{"formula": "Dy2PtAu3In2", "sg": "R3m, no. 160", "xc": "DFT (PBE)", "formation energy with respect to competing phases [meV/atom]": 27}
{"formula": "TlMoO3", "sg": "P4mm", "xc": "DFT (r2SCAN)", "formation energy with respect to competing phases [meV/atom]": 150}
{"formula": "SrSn2Sb2", "sg": "R-3m, no. 166", "xc": "DFT (r2SCAN)", "formation energy with respect to competing phases [meV/atom]": 1, "density of states at the Fermi level [per eV per atom]": 0.024}
{"formula": "potassium tetrabromomercurate", "sg": "Fd-3m, no. 227", "xc": "r2SCAN+rVV10", "formation energy with respect to competing phases [meV/atom]": 56}
{"formula": "K2TlBiCl6", "sg": "Pc", "xc": "r2SCAN+rVV10", "formation energy with respect to competing phases [meV/atom]": 29}
{"formula": "Li4(HF2)F3", "sg": "P-6m2, no. 187", "xc": "DFT (PBE)", "formation energy with respect to competing phases [meV/atom]": 19}
{"formula": "AcAgAs2", "sg": "P4/nmm", "xc": "DFT (r2SCAN)", "formation energy with respect to competing phases [meV/atom]": 31, "density of states at the Fermi level [per eV per atom]": 0.22}
{"formula": "HfTiNi2Si2", "sg": "Pmn21, no. 31", "xc": "DFT (PBE)", "formation energy with respect to competing phases [meV/atom]": 9}
{"formula": "LiNi2H3", "sg": "C2/c, no. 15", "xc": "DFT (r2SCAN)", "formation energy with respect to competing phases [meV/atom]": 59, "density of states at the Fermi level [per eV per atom]": 0.21}
{"formula": "KAl2H7", "sg": "P-1, no. 2", "xc": "DFT (r2SCAN)", "formation energy with respect to competing phases [meV/atom]": 7}
{"formula": "Cs2PtIrO4", "sg": "Amm2, no. 38", "xc": "DFT (r2SCAN)", "formation energy with respect to competing phases [meV/atom]": 55}
{"formula": "K2RuTaO6", "sg": "P4/mmm, no. 123", "xc": "DFT (r2SCAN)", "formation energy with respect to competing phases [meV/atom]": 23}
{"formula": "LaIrPtSi2", "sg": "I4mm, no. 107", "xc": "DFT (r2SCAN)", "formation energy with respect to competing phases [meV/atom]": 146}
{"formula": "Li2MnSiO4", "sg": "P1", "xc": "r2SCAN+U", "formation energy with respect to competing phases [meV/atom]": 22}
{"formula": "KAcSn2O6", "sg": "P4/mmm", "xc": "r2SCAN+rVV10", "formation energy with respect to competing phases [meV/atom]": 19, "cohesive energy [eV per atom]": 5.34}
{"formula": "BaBOF3", "sg": "Cc, no. 9", "xc": "DFT (r2SCAN)", "formation energy with respect to competing phases [meV/atom]": 7}
{"formula": "Ca5Si2N6", "sg": "Cm", "xc": "DFT (r2SCAN)", "formation energy with respect to competing phases [meV/atom]": 12}
{"formula": "NaMn2HO2", "sg": "Cmc21, no. 36", "xc": "DFT (r2SCAN)", "formation energy with respect to competing phases [meV/atom]": 43}
{"formula": "BeMnSiO4", "sg": "Pc, no. 7", "xc": "r2SCAN+U", "formation energy with respect to competing phases [meV/atom]": 12}
{"formula": "Ba3In2O5Cl2", "sg": "I4/mmm, no. 139", "xc": "r2SCAN+rVV10", "formation energy with respect to competing phases [meV/atom]": -8}
{"formula": "Li3WO3F3", "sg": "Cm", "xc": "r2SCAN+rVV10", "formation energy with respect to competing phases [meV/atom]": 45}
{"formula": "MnCrVO6", "sg": "P-1, no. 2", "xc": "r2SCAN+U", "formation energy with respect to competing phases [meV/atom]": 40}
{"formula": "Sc3AlO", "sg": "Pm-3m, no. 221", "xc": "DFT (PBE)", "formation energy with respect to competing phases [meV/atom]": -64}
{"formula": "melanothallite (Cu2OCl2)", "xc": "DFT (r2SCAN)", "formation energy with respect to competing phases [meV/atom]": 5}
{"formula": "NaMnGe", "sg": "P4/nmm, no. 129", "xc": "DFT (r2SCAN)", "formation energy with respect to competing phases [meV/atom]": -16, "density of states at the Fermi level [per eV per atom]": 0.41}
{"formula": "Hg4FeSe5", "sg": "Cm, no. 8", "xc": "DFT (r2SCAN)", "formation energy with respect to competing phases [meV/atom]": 54, "cohesive energy [eV per atom]": 2.15, "density of states at the Fermi level [per eV per atom]": 0.05}
{"formula": "FeScSbO6", "sg": "P312", "xc": "DFT (PBE)", "formation energy with respect to competing phases [meV/atom]": -34}
{"formula": "TlIn3Te6", "sg": "Cm, no. 8", "xc": "DFT (r2SCAN)", "formation energy with respect to competing phases [meV/atom]": 75}
{"formula": "Sm2MgS4", "sg": "Fd-3m, no. 227", "xc": "DFT (PBE)", "formation energy with respect to competing phases [meV/atom]": 47}
{"formula": "Sr2Mn2NiSb4", "sg": "P4mm, no. 99", "xc": "DFT (r2SCAN)", "formation energy with respect to competing phases [meV/atom]": 51, "density of states at the Fermi level [per eV per atom]": 0.37}
{"formula": "KAuO", "sg": "I4/mmm, no. 139", "xc": "DFT (PBE)", "formation energy with respect to competing phases [meV/atom]": -70}
{"formula": "ScPt2In", "sg": "Fm-3m, no. 225", "xc": "DFT (PBE)", "formation energy with respect to competing phases [meV/atom]": -3}